Calculated properties

Formula  Symmetry  Method  Result
yavapaiite-type BaGe(PO₄)₂  -  r2SCAN  mean onsite force constant of the barium atoms 87 N/m; mean onsite force constant of the germanium atoms 456 N/m; mean onsite force constant of the phosphorus atoms 1026 N/m; mean onsite force constant of the oxygen atoms 364 N/m
Sr₅Nb₄O₁₅  P3̄c1, trigonal  r2SCAN  mean onsite force constant of the strontium atoms 106 N/m; mean onsite force constant of the niobium atoms 523 N/m; mean onsite force constant of the oxygen atoms 195 N/m
beta-tricalcium dinitride  -  r2SCAN  mean onsite force constant of the calcium atoms 122 N/m; mean onsite force constant of the nitrogen atoms 112 N/m
Sr2NiRhO6  I4/m  r2SCAN+U  mean onsite force constant of the strontium atoms 97 N/m; mean onsite force constant of the nickel atoms 183 N/m; mean onsite force constant of the rhodium atoms 610 N/m; mean onsite force constant of the oxygen atoms 169 N/m
Y3CrO6  R-3  r2SCAN+U  mean onsite force constant of the yttrium atoms 262 N/m; mean onsite force constant of the chromium atoms 323 N/m; mean onsite force constant of the oxygen atoms 180 N/m
pyrochlore Y₂Mn₂O₇  -  r2SCAN+U  mean onsite force constant of the yttrium atoms 231 N/m; mean onsite force constant of the manganese atoms 409 N/m; mean onsite force constant of the oxygen atoms 215 N/m
Sr₂O(CN₂)  R3̄m, rhombohedral  r2SCAN  mean onsite force constant of the strontium atoms 115 N/m; mean onsite force constant of the carbon atoms 868 N/m; mean onsite force constant of the oxygen atoms 75 N/m; mean onsite force constant of the nitrogen atoms 490 N/m
chalcopyrite-type CuPN₂  -  r2SCAN  mean onsite force constant of the copper atoms 73 N/m; mean onsite force constant of the phosphorus atoms 673 N/m; mean onsite force constant of the nitrogen atoms 405 N/m